Computed values

When the intrinsic SF on (111) in cubic InAs (indium arsenide) (F-43m, #216) (p = 2×10²⁰ cm⁻³) is calculated with r²SCAN (remark: not checked against measurements), the planar fault energy is 29.4 mJ/m².
When the coherent (10-12) twin boundary in hexagonal Y (P6_3/mmc, #194) is calculated with RPBE on r2SCAN geometries (remark: not checked against measurements), the planar fault energy is 134 mJ/m².
When the intrinsic stacking fault on (111) in CdTe (F-43m) (under 2% tensile biaxial strain in the plane) is calculated with r²SCAN (remark: not checked against measurements), the planar fault energy is 11.4 mJ/m².
We ran PBEsol on r2SCAN geometries on the I1 stacking fault on (0001) in AlN (P63mc) (with 10×10²⁰ free holes per cm³) (remark: not checked against measurements) and found that its planar fault energy is 97.7 mJ/m².
We ran HSE06 on r2SCAN geometries on the (5,1) 2SSF on (0001) in hexagonal CSi (P6_3mc, #186) (6H polytype, Zhdanov notation read towards the Si face) (remark: not checked against measurements) and found that its planar fault energy is 19.4 mJ/m².
When the embedded four-layer slab with cubic stacking on (0001) in hexagonal GaN (gallium nitride) (P6_3mc, #186) (upper and lower faces combined) is calculated with LDA on r2SCAN geometries (remark: not checked against measurements), the planar fault energy is 83.6 mJ/m².
We ran r²SCAN on the (111)-plane intrinsic stacking fault in a random Cd0.917Zn0.083Te solid solution with the zinc blende structure (no segregation) (remark: this method missed its lab check) and found that its fault energy γ is 10.0 mJ/m².
When the I2 stacking fault on (0001) in a random wurtzite Zn0.917Cd0.083O alloy (no segregation) is calculated with HSE06 on r2SCAN geometries (remark: the same calculation in r2SCAN missed its lab check), the fault energy γ is 82.7 mJ/m².
When the (0001) I3 (T2) stacking fault in hexagonal BN (P6_3mc, #186) is calculated with HSE06 on r2SCAN geometries (remark: not checked against measurements), the planar fault energy is -253 mJ/m².
When the (110) antiphase boundary in cubic InSb (indium antimonide) (F-43m, #216) (after in-plane rigid-body translation from the ideal structure, 3% tensile strain normal to the plane, including work against the constant stress) is calculated with LDA on r2SCAN geometries (remark: not checked against measurements), the planar fault energy is 187 mJ/m².
We ran r²SCAN on the coherent twin boundary on (111) in AlSb (F-43m) (a rotation twin, with 2×10²⁰ free holes per cm³) (remark: not checked against measurements) and found that its planar fault energy is 12.8 mJ/m².
When the intrinsic stacking fault on (111) in a random zinc-blende Ga0.75In0.25Sb alloy (without segregation) is calculated with HSE06 on r2SCAN geometries (remark: the same calculation in r2SCAN missed its lab check), the fault energy γ is 38.3 mJ/m².
We ran RPBE on r2SCAN geometries on the extrinsic stacking fault (ESF) on (111) in cubic Cu (Fm-3m, #225) (remark: not checked against measurements) and found that its planar fault energy is 42.0 mJ/m².
When the four-layer hexagonal inclusion on (111) in cubic Pt (Fm-3m, #225) (upper and lower faces combined) is calculated with PBEsol on r2SCAN geometries (remark: not checked against measurements), the planar fault energy is 684 mJ/m².
When the intrinsic SF on (111) in cubic C (Fd-3m, #227) is calculated with LDA on r2SCAN geometries, the planar fault energy is 269 mJ/m².
We ran LDA on r2SCAN geometries on the I1 stacking fault on (0001) in Re (P63/mmc) (under 3% tensile strain along the plane's normal, counting the work against that constant stress) (remark: not checked against measurements) and found that its planar fault energy is 81.1 mJ/m².